First-principles data

Within HISS, a La₃InGe(110) slab [Fmmm] (d_slab = 11.6 Å) is found to have a calculated band gap of 0.0 eV.